With transition-state theory on r2SCAN+rVV10, we obtain for the etch step (*O)SiF3 + HF(g) → *OH + SiF4(g) (HF breaking the last Si-O back bond; once the site has reacted with 3 HF) on α-quartz SiO<sub>2</sub>(0001) (bare, siloxane-bridged surface, no silanols) (1.44 nm² surface cell) (remark: this method missed its lab check on barriers) a log10 of the reaction rate per free site in s⁻¹ from the gas phase at 1 Torr and 25 °C of -8.2, a log10 of the reaction rate per free site in s⁻¹ from the gas phase at 1 Torr and 250 °C of -3.8, a log10 of the reaction rate per free site in s⁻¹ from the gas phase at 1 Torr and 600 °C of -1.4, a decadic logarithm of the barrier-crossing rate constant in s⁻¹ from the adsorbed state at 25 °C of -2.6, a decadic logarithm of the barrier-crossing rate constant in s⁻¹ from the adsorbed state at 250 °C of 3.7 and a decadic logarithm of the barrier-crossing rate constant in s⁻¹ from the adsorbed state at 600 °C of 7.1.
With transition-state theory on rev-vdW-DF2//r2SCAN+rVV10, we obtain for the reaction GeH3SiH3(g) + H* → GeH3* + SiH4(g) (exchange with a surface group; the molecule's Ge atom gives one of its own H atoms to the leaving group, and takes the surface's) at a surface Ge atom on Ge(111) surface with H termination (1.25 nm² surface cell) (remark: not checked against measurements) a log10 of the reaction rate per free site in s⁻¹ from the gas at 1 Torr and 300 °C of -7.3, a log10 of the reaction rate per free site in s⁻¹ from the gas at 1 Torr and 400 °C of -5.7, a log10 of the reaction rate per free site in s⁻¹ from the gas at 1 Torr and 500 °C of -4.5, a log k (base 10, s⁻¹) referenced to the adsorbed state, T = 300 °C of 1.6 and a log k (base 10, s⁻¹) referenced to the adsorbed state, T = 400 °C of 3.4.